clean, dimerized Si₀.₅Ge₀.₅(100) with p(2x2) dimer buckling, surface Si atom (bonded to Si and Ge, and to 2 O of the adsorbate; 0.8 Å below the adsorbate-free surface's top heavy atom) beside reacted RuO4 (split into ORu (on Ge and Si), 2 × O (on Ge and Si) and O (on Si)), coverage 0.82 × 10¹⁴ cm⁻²
functional: r2SCAN+rVV10
remark: one random arrangement of the alloy; other products may be lower
Si-Si bond distance: 2.38 angstrom
interatomic distance between bonded Si and Ge atoms: 2.52 angstrom
closest Si–O contact distance to the adsorbate: 1.62 angstrom
largest Si(surface)–O(adsorbate) bond distance: 1.72 angstrom